DFT results

- low-temperature monoclinic BiBaO3 in P21/c, no. 14: HSE06 + SOC σ/τ (undoped, 300 K) 4e-05 ×10¹⁸ per Ω m s
- IrBaGe3 in I4mm, no. 107: r2SCAN meta-GGA magnitude of the Ir quadrupole coupling constant 24.0 MHz, highest zero-field quadrupole resonance frequency of the Ir nuclei 12.0 MHz
- MgO, Cu_i, optimal growth conditions for forming the defect: r²SCAN with HSE06 band edges (remark: further charges may be stable) charge-state +2 formation energy (E_F at the VB maximum) 2.42 eV, charge-state +1 formation energy (E_F at the VB maximum) 3.63 eV
- PtPd5 in C2/m, no. 12: r²SCAN + SOC MAE/V 2.02 MJ/m³, E_MCA 0.19 meV per magnetic atom, magnetocrystalline anisotropy field μ₀H_A 15 T, magnetic hardness parameter 4.59, theoretical limit of the magnetic energy product (BH)_max 24 kJ/m³
- Y3LuO6 in C2, no. 5, Ni_Lu, Wyckoff site 2a, x = 0, y = 0, z = 0: r²SCAN with HSE06 band edges (remark: further charges may be stable) E_CBM - E(−2/−3) 0.64 eV
- V2Sr2O7 in C2/m, no. 12, Mo_V, optimal growth conditions for forming the defect: r²SCAN with HSE06 band edges charge-state +1 formation energy (E_F at the VB maximum) -1.82 eV, charge-state 0 formation energy (E_F at the VB maximum) 1.99 eV
- Al2MnV3 in P4mm, no. 99: r2SCAN meta-GGA formation energy relative to the convex hull 36 meV/atom
- Pu2CN4 in P-3m1, no. 164: r2SCAN meta-GGA average volume per atom 15 Å³ per atom
- NiFeCr2 in Cmm2, no. 35: r2SCAN meta-GGA Cr 3d PDOS at E_F (states/eV/Cr atom) 0.52, Fe 3d PDOS at E_F (states/eV/Fe atom) 0.75, Ni 3d PDOS at E_F (states/eV/Ni atom) 0.88
- Na2Te2O5 in C2/c, no. 15, Nb_Te, crystallographic site 8f, atomic coordinates (0.06, 0.5, 0.18): r²SCAN with HSE06 band edges E(+1/0) - E_VBM 2.04 eV, E_CBM - E(+1/0) 2.05 eV
- Au2PdCa8 in C2/m, no. 12: r2SCAN meta-GGA EFG tensor eigenvalue V_zz for Au 3.06 ×10²¹ V/m², quadrupole asymmetry parameter for gold 0.24
- L-SbOF, Sn_Sb, optimal growth conditions for forming the defect: r²SCAN+rVV10 with HSE06 band edges formation energy (E_F = E_g/2) 0.80 eV
- Fe2YBaO5 in P4/mmm, no. 123: r²SCAN+U shifted to the HSE06 gap linear absorption coefficient (direct transitions, 589 nm) 30 per μm
- Ni2Ir in Cmcm: r2SCAN meta-GGA EFG tensor eigenvalue V_zz for Ir 1.71 ×10²¹ V/m², quadrupole asymmetry parameter for iridium 0.98, magnitude of the Ir quadrupole coupling constant 33.8 MHz, highest zero-field quadrupole resonance frequency of the Ir nuclei 19.4 MHz
- SrSO3 in P21/m, no. 11, evaluated at temperature T = 600 K: r2SCAN meta-GGA mode-heat-capacity-weighted average anharmonic linewidth as a percentage of frequency 4.9
- AuIrRu2La6 in R3, no. 146, 197Au Mössbauer resonance: r2SCAN meta-GGA electric quadrupole splitting at the gold nucleus -1.31 mm/s, EFG tensor eigenvalue V_zz for Au -12.4 ×10²¹ V/m², quadrupole asymmetry parameter for gold 0.00